Calculated properties

At the ωB97M-V/SMD//B3LYP-D4 level, H2SO5-induced Ge–Ge bond oxidation in a GeH2(OH)-GeH3 cluster modeling elemental Ge under aqueous conditions (microsolvated by 3 additional waters, 1 M etchant with its components preassociated, oxidation via a stepwise route) (remark: this method missed its lab check; B3LYP-D4 and ωB97M-V disagree, so the saddle may be misplaced; probably too high, as this functional overestimates saddles with a long O-O bond; ωB97M-V's barriers for Ge and SiGe are far above those from measured etch rates) shows a Gibbs free energy of activation ΔG‡ at 25 °C for the greatest climb from the reactants or any previously reached minimum of 116.3 kJ mol⁻¹ and a log10(k_Eyring/s⁻¹) per bond at 25 °C with 1 mol/L pre-associated etchant of -7.6.
At the LC-ωPBE-D3(BJ)/SMD//B3LYP-D4 level, the aqueous cleavage of the Al-N bond of AlCl2(H2O)-NHAl(OH)2(H2O) (a cluster model of AlN) by HF (3 further explicit waters, etchant at 1 mol/L, a path on which the metal first binds the new group) (remark: this method missed its lab check; the metal has fewer neighbors than in many solids, so may react far more easily than its film; the metal may hold too few waters; ωB97M-V's barriers on metals are below measured ones; forms with a further bridge, which can be much lower, were left out) shows a Gibbs free energy of activation ΔG‡ at 25 °C for the greatest climb from the reactants or any previously reached minimum of 63.8 kJ mol⁻¹ and a log₁₀(k_TST/s⁻¹) per bond (25 °C, [etchant] = 1 M) of 1.6.
At the LC-ωPBE-D3(BJ)/SMD//B3LYP-D4 level, the aqueous-phase reaction of HF plus H3O⁺ with the hafnium silicate model cluster HfF3–OSi(OH)3 that breaks the Hf–O bond (3 further explicit waters, etchant at 1 mol/L, its parts already together, a second alternative to the lowest path found, a path on which the metal first binds the new group) (remark: this method missed its lab check; the metal has fewer neighbors than in many solids, so may react far more easily than its film; the metal may hold too few waters; ωB97M-V's barriers on metals are below measured ones; forms with a further bridge, which can be much lower, were left out) shows a Gibbs free energy of activation ΔG‡ at 25 °C for the greatest climb from the reactants or any previously reached minimum of 38.7 kJ mol⁻¹.
According to ωB97M-V/C-PCM//B3LYP-D4, the hydrolysis of the Ge-H bond of GeH2(GeH3)-H (a cluster model of germanium) by water assisted by NH3 in aqueous solution (3 additional explicit water molecules, 1 M etchant, direct pathway without adduct formation) (remark: this method missed its lab check; ωB97M-V's barriers for Ge and SiGe are far above those from measured etch rates) has a Gibbs free energy of activation ΔG‡ at 25 °C for the greatest climb from the reactants or any previously reached minimum of 159.4 kJ mol⁻¹ and a log₁₀(k_TST/s⁻¹) per bond (25 °C, [etchant] = 1 M) of -15.1.
At the ωB97M-V/C-PCM//B3LYP-D4 level, the aqueous cleavage of the Si-Si bond of SiF3-SiH2CH3 (a cluster model of carbon-doped silicon) by water (neat H₂O, associative path, 3 added explicit H₂O) (remark: this method missed its lab check; a lower path may exist) shows a Gibbs free energy of activation ΔG‡ at 25 °C for the greatest climb from the reactants or any previously reached minimum of 138.5 kJ mol⁻¹ and a log10 of the Eyring rate constant per bond (s⁻¹) in pure water at 25 °C of -11.5.
According to LC-ωPBE-D3(BJ)/SMD//B3LYP-D4, Al–As bond cleavage in AlCl2(H2O)-AsH2 (a cluster model of AlAs) by HCl in aqueous solution (direct mechanism without adduct formation, not the lowest-energy route found, 3 extra explicit waters, 1 mol L⁻¹ pre-associated etchant) (remark: this method missed its lab check; the metal has fewer neighbors than in many solids, so may react far more easily than its film; the metal may hold too few waters; ωB97M-V's barriers on metals are below measured ones) has a Gibbs free energy of activation ΔG‡ at 25 °C for the greatest climb from the reactants or any previously reached minimum of 52.4 kJ mol⁻¹.
At the r2SCAN-D4/SMD//B3LYP-D4 level, the aqueous SiF3-OSiH3 + OH⁻ reaction (Si–O cleavage, SiO2 cluster model) (6 additional explicit water molecules, 1 M etchant, associative pathway, not the lowest path found) (remark: this method missed its lab check; rough, as a constrained structure stands in for a saddle) shows a Gibbs free energy of activation ΔG‡ at 25 °C for the greatest climb from the reactants or any previously reached minimum of 42.6 kJ mol⁻¹.
At the ωB97M-V/C-PCM//B3LYP-D4 level, the rupture of the Si–N bond of Si(NH2)(OH)2-NH2 (a molecular model of silicon nitride) by the HF2⁻ anion together with the NH4⁺ cation in water (associative route in 1 M pre-associated etchant with 3 extra explicit solvent waters, an alternative to the lowest-lying route located) (remark: this method missed its lab check; ωB97M-V's Si-N barriers are far below those from measured etch rates) shows a Gibbs free energy of activation ΔG‡ at 25 °C for the greatest climb from the reactants or any previously reached minimum of 29.5 kJ mol⁻¹.